transition-state theory on optB88-vdW//r2SCAN+rVV10 run on amorphous Si3N4 with surface densities of 4.3 NH2 and 4.3 NH per nm², RuO4 adsorbed on a full inhibitor layer of hexafluoroacetylacetone (enol) (bound by Hhfac + NH2* → C5HO2F6* + NH3; 1.7 per nm²), 1.16 nm² cell, gas at 10 Pa (remark: not checked against measurements; one patch of a glass that a learned potential made; the slab has a lower form; with estimated vibrations) finished: log10 of the equilibrium site occupancy (fraction of sites) by the intact molecule at 250 °C, neglecting reactions = -6.8
transition-state theory on HSE06-D3(BJ)//r2SCAN+rVV10 run on amorphous SiO2 with a methylated surface, used as a model of SiOCH, having 2.8 Si-CH3 and 1.4 OH per square nanometer, methoxytrimethylsilane adsorbed, 1.45 nm² cell, gas at 10 Pa (remark: not checked against measurements; one patch of a glass that a learned potential made; the slab may have a lower form) finished: log10 of the equilibrium site occupancy (fraction of sites) by the intact molecule at 250 °C, neglecting reactions = -5.5
transition-state theory on optB88-vdW//r2SCAN+rVV10 run on Cu (111), bare, HfCl4 adsorbed on a full inhibitor layer of diethyl sulfide (bound by Et2S → C4H9S* + ½ H2; 2.7 per nm²), less one molecule per cell,, 1.48 nm² cell, gas at 10 Pa (remark: not checked against measurements; with estimated vibrations) finished: log10 of the equilibrium site occupancy (fraction of sites) by the intact molecule at 250 °C, neglecting reactions = -1.5
transition-state theory on ωB97M-V//r2SCAN+rVV10 run on amorphous HfO2 surface with an OH density of 6.7 nm⁻², AsH3 adsorbed, 1.19 nm² cell, gas at 10 Pa (remark: not checked against measurements; one patch of a glass that a learned potential made) finished: log10 of the equilibrium site occupancy (fraction of sites) by the intact molecule at 250 °C, neglecting reactions = -5.8
transition-state theory on ωB97M-V//r2SCAN+rVV10 run on amorphous Al2O3 surface with an OH density of 7.2 nm⁻², bis(ethylcyclopentadienyl)ruthenium adsorbed on a full inhibitor layer of ethanol (bound by EtOH + OH* → C2H5O* + H2O; 5.4 per nm²), 1.11 nm² cell, gas at 10 Pa (remark: not checked against measurements; one patch of a glass that a learned potential made; the slab has a lower form; with estimated vibrations) finished: log10 of the equilibrium site occupancy (fraction of sites) by the intact molecule at 250 °C, neglecting reactions = -6.5
transition-state theory on rev-vdW-DF2//r2SCAN+rVV10 run on W (110), bare, TaCl5 adsorbed on a full inhibitor layer of (dimethylamino)trimethylsilane (bound by SiMe3(NMe2) → SiC5H14N* + ½ H2; 2.0 per nm²), 1.48 nm² cell, gas at 10 Pa (remark: not checked against measurements; it binds more strongly between the inhibitors; with estimated vibrations) finished: log10 of the equilibrium site occupancy (fraction of sites) by the intact molecule at 400 °C, neglecting reactions = -10.4
transition-state theory on r2SCAN+rVV10 run on clean TiN(100), trimethoxy(phenyl)silane adsorbed, 1.16 nm² cell, gas at 10 Pa (remark: not checked against measurements; crowded by its periodic images) finished: log10 of the equilibrium site occupancy (fraction of sites) by the intact molecule at 250 °C, neglecting reactions = 0.0
transition-state theory on r2SCAN+rVV10 run on Si0.5Ge0.5(100)-p(2×2) (bare surface, buckled dimers), Ge2H6 adsorbed, 1.22 nm² cell, gas at 10 Pa (remark: not checked against measurements; one random arrangement of the alloy) finished: log10 of the equilibrium site occupancy (fraction of sites) by the intact molecule at 250 °C, neglecting reactions = -5.9
transition-state theory on rev-vdW-DF2//r2SCAN+rVV10 run on Mo (110), bare, bis(ethylbenzene)molybdenum adsorbed on a full inhibitor layer of butanal (bound by butanal → C4H7O* + ½ H2; 5.9 per nm²), less one molecule per cell,, 1.54 nm² cell, gas at 10 Pa (remark: not checked against measurements; with estimated vibrations) finished: log10 of the equilibrium site occupancy (fraction of sites) by the intact molecule at 250 °C, neglecting reactions = -10.1
transition-state theory on rev-vdW-DF2//r2SCAN+rVV10 run on bare Ru(0001), bis(cyclopentadienyl)ruthenium adsorbed on a full inhibitor layer of bis(dimethylamino)dimethylsilane (bound by SiMe2(NMe2)2 → SiC6H17N2* + ½ H2; 1.9 per nm²), less one molecule per cell,, 1.57 nm² cell, gas at 10 Pa (remark: not checked against measurements; it binds more strongly between the inhibitors; rates may be too high at low temperature; with estimated vibrations) finished: log10 of the equilibrium site occupancy (fraction of sites) by the intact molecule at 250 °C, neglecting reactions = -4.5